Computed values

cubic Sr2AuAs (space group No. 225) | HSE06 hybrid DFT | crystallographic density Dx 6.681 g/cm³ | average nearest-neighbour interatomic distance 3.305 Å | lattice constant a 7.632 Å | mean distance d_avg of the 8 nearest atoms from the Sr site 3.305 Å
tetragonal AlInO2 (space group No. 107), under uniaxial strain of -1% in the [110] direction | DFT-LDA | mean clamped-ion dielectric constant 4.857 | n∞ (orientational average) 2.204
HP1-silicon disulfide, P = 8 GPa | rVV10 | lowest optical phonon frequency at Γ (imaginary shown as negative) 101.8 cm-1
monoclinic TaNbAs4 (space group No. 8) | GAM (remark: without LO-TO splitting) | highest phonon wavenumber at q = 0 (without LO–TO splitting) 277 cm-1
RbNaH2 (space group Amm2) | SevenNet-l3i5 (machine-learned potential) (remark: doubtful: the cell and its end members may not have kept one structure) | energy of mixing ΔE_mix (reference states: NaH and RbH, both in space group P63/mmc) 45.04 meV/atom
trigonal GaSnIO6 (space group No. 149) | HLE17 | conduction-band effective mass 0.47 mₑ
monoclinic InAl3P2Sb2 (space group No. 8), (001) plane strained biaxially by -2% | DFT (PBEsol) | lowest optical phonon frequency at Γ (imaginary shown as negative) 43.87 cm-1
rhombohedral CaY2SnO6 (space group No. 146) | MACE-MPA-0 (machine-learned potential) | mean atomic volume 14 Å^3/atom
B3 beryllium selenide, P = 5 GPa | PBEsol+D3(BJ) | εs 7
monoclinic Nb8Ni3Ru (space group No. 12), (001) plane strained biaxially by -1% | HSE06 hybrid DFT | N(E) within ~0.4 eV of EF 0.734 states/eV per atom | strain energy Es 2.766 meV/atom | half-trace of the in-plane stress tensor (compression negative) -2.822 GPa
rhombohedral In2Al3As2Sb3 (space group No. 160) | SevenNet-0 (machine-learned potential) | single-crystal elastic constant C44 15.00 GPa | Voigt-Reuss-Hill Poisson ratio ν_VRH 0.343 | empirical-model Hv 2.505 GPa | aggregate compressional wave velocity VP 3.890 km s⁻¹ | aggregate shear-wave velocity VS 1.901 km s⁻¹ | Debye temperature derived from elastic moduli 204.9 K
tetragonal Lu3RhNi2 (space group No. 123) | MACE-MPA-0 (machine-learned potential) | mean atomic volume 18 Å^3/atom
Li2MgIn (space group Fm-3m) | HSE12s | mean atomic volume 19 Å^3/atom
monoclinic TiV5 (space group No. 12) | r2SCAN meta-GGA (remark: without LO-TO splitting) | highest phonon wavenumber at q = 0 (without LO–TO splitting) 253 cm-1
Y2MnRe3Al4C2 (space group Fmmm) | HSE06 hybrid DFT (remark: doubtful: it includes the strain energy of another functional's geometry) | formation enthalpy -0.3 eV atom⁻¹
Co6ZnGaGe4 (space group P6/mmm) | DFT (PBEsol) | mean atomic volume 13 Å^3/atom